Simulation summary

formula & space group & system & functional & remark & result \\
\hline
silicon nitride (Si$_{3}$N$_{4}$) & - & (0001) surface slab, approx. thickness 7 Å, Sb instead of the outermost N & DFT (PBEsol) & - & average nearest-neighbor distance 1.796 Å; geometric thickness (center to center of the outermost atoms) 8.563 Å; substituent–host NN distance in the slab 2.912 Å \\
In2GaN2As & P3m1 & (11-20) surface, 3.6 Å film & DFT (PBEsol) & - & average nearest-neighbor distance 2.051 Å; vertical distance between the film's topmost and bottommost nuclei 3.320 Å; minimum nearest-neighbour distance 1.849 Å \\
TiB & Pnma & (001) surface, 4.5 Å film & DFT (PBEsol) & - & average nearest-neighbor distance 1.960 Å; vertical distance between the film's topmost and bottommost nuclei 3.317 Å; minimum nearest-neighbour distance 1.747 Å \\
MnP-type platinum silicide & - & (010) face, 5.5 Å thick film & DFT (PBE) & - & average nearest-neighbor distance 2.395 Å; vertical distance between the film's topmost and bottommost nuclei 3.498 Å; minimum nearest-neighbour distance 2.381 Å \\
MnCoAl2 & - & (110) film, about 8 Å thick, with Ga for the outermost Al & DFT (PBEsol) & - & average nearest-neighbor distance 2.445 Å; geometric thickness (center to center of the outermost atoms) 6.217 Å; substituent–host NN distance in the slab 2.427 Å \\
tetragonal hafnium oxide & - & (100) face, 7.2 Å thick film & DFT (PBE) & - & average nearest-neighbor distance 2.015 Å; vertical distance between the film's topmost and bottommost nuclei 5.662 Å; minimum nearest-neighbour distance 2.002 Å \\
manganese vanadium oxide (MnVO$_{4}$) & No. 65 & (100) face, 6.3 Å thick film & DFT (PBEsol) & - & average nearest-neighbor distance 1.810 Å; vertical distance between the film's topmost and bottommost nuclei 5.891 Å; minimum nearest-neighbour distance 1.724 Å \\
LiAg$_{3}$ intermetallic & No. 194 & (10$\bar{1}$0) face, 9.8 Å thick film & DFT (PBEsol) & - & average nearest-neighbor distance 2.754 Å; vertical distance between the film's topmost and bottommost nuclei 7.957 Å; minimum nearest-neighbour distance 2.701 Å \\
C1 N2 Ta3 & No. 38 & (010) face, 13.5 Å thick film & r2SCAN meta-GGA & - & average nearest-neighbor distance 2.054 Å; vertical distance between the film's topmost and bottommost nuclei 12.70 Å; minimum nearest-neighbour distance 1.956 Å \\
indium aluminum zinc oxide (InAlZnO$_{4}$) & No. 160 & (11$\bar{2}$0) face, 6.6 Å thick film & DFT (PBE) & - & average nearest-neighbor distance 1.917 Å; vertical distance between the film's topmost and bottommost nuclei 5.249 Å; minimum nearest-neighbour distance 1.778 Å \\
Ge1 Si1 Zr2 & No. 31 & (100) face, 7.6 Å thick film & DFT (PBEsol) & - & average nearest-neighbor distance 2.578 Å; vertical distance between the film's topmost and bottommost nuclei 5.941 Å; minimum nearest-neighbour distance 2.458 Å \\
beta-quartz germanium dioxide & - & - & DFT (PBEsol) & doubtful & average nearest-neighbor distance 1.736 Å; c 5.897 Å; mean separation ⟨d⟩ between germanium and its 4 closest neighbors 1.736 Å \\
B2 YIr & No. 221 & (110) face, 19.1 Å thick film & r2SCAN meta-GGA & - & average nearest-neighbor distance 2.917 Å; vertical distance between the film's topmost and bottommost nuclei 17.05 Å; minimum nearest-neighbour distance 2.812 Å \\
magnesium zinc bromide (MgZnBr$_{4}$) & No. 12 & freestanding sheet, 2-layer slab & PBE+D3(BJ) & - & average nearest-neighbor distance 2.641 Å; geometric thickness (center to center of the outermost atoms) 9.331 Å; mean interlayer distance 6.301 Å \\
KEuAu$_{2}$Al$_{2}$ intermetallic & No. 8 & (010) face, 9.7 Å thick film & DFT (PBE) & - & average nearest-neighbor distance 2.775 Å; vertical distance between the film's topmost and bottommost nuclei 8.869 Å; minimum nearest-neighbour distance 2.537 Å \\
GeBiTe2 & P2/m & (110) surface, 9.2 Å film & DFT (PBEsol) & - & average nearest-neighbor distance 2.888 Å; vertical distance between the film's topmost and bottommost nuclei 6.191 Å; minimum nearest-neighbour distance 2.780 Å \\
scandium indium nitride (ScInN$_{2}$) & No. 156 & (11$\bar{2}$0) face, 3.6 Å thick film & r2SCAN meta-GGA & - & average nearest-neighbor distance 2.022 Å; vertical distance between the film's topmost and bottommost nuclei 2.047 Å; minimum nearest-neighbour distance 2.000 Å \\
C2 Ge1 Pb3 & No. 156 & (11$\bar{2}$0) face, 3.9 Å thick film & DFT (PBEsol) & - & average nearest-neighbor distance 2.144 Å; vertical distance between the film's topmost and bottommost nuclei 3.683 Å; minimum nearest-neighbour distance 1.902 Å \\
SbOBr & P4/nmm & sheet, 1 layer & PBE+D3(BJ) & - & average nearest-neighbor distance 2.547 Å; geometric thickness (center to center of the outermost atoms) 5.632 Å; lattice constant a 3.798 Å \\
C1 Ge2 Si3 & No. 44 & (100) face, 3.6 Å thick film & DFT (PBE) & - & average nearest-neighbor distance 1.999 Å; vertical distance between the film's topmost and bottommost nuclei 2.901 Å; minimum nearest-neighbour distance 1.807 Å \\
AgCuS & Pnma & (010) surface, 4.0 Å film & r2SCAN meta-GGA & - & average nearest-neighbor distance 2.236 Å; vertical distance between the film's topmost and bottommost nuclei 3.102 Å; minimum nearest-neighbour distance 2.159 Å \\
silver thiophosphate (Ag$_{3}$PS$_{4}$) & No. 31 & (100) face, 3.8 Å thick film & r2SCAN meta-GGA & - & average nearest-neighbor distance 2.171 Å; vertical distance between the film's topmost and bottommost nuclei 3.471 Å; minimum nearest-neighbour distance 1.995 Å \\
tin germanide (Sn$_{4}$Ge$_{3}$) & No. 12 & (001) face, 6.1 Å thick film & DFT (PBEsol) & - & average nearest-neighbor distance 2.794 Å; vertical distance between the film's topmost and bottommost nuclei 3.775 Å; minimum nearest-neighbour distance 2.757 Å \\
hafnium titanate (HfTiO$_{4}$) & - & (001) surface slab, approximately 7 Å thick, indexed in the ordered unit cell, with Te on the outermost O sites & DFT (PBEsol) & - & average nearest-neighbor distance 2.079 Å; geometric thickness (center to center of the outermost atoms) 7.908 Å; substituent–host NN distance in the slab 2.730 Å \\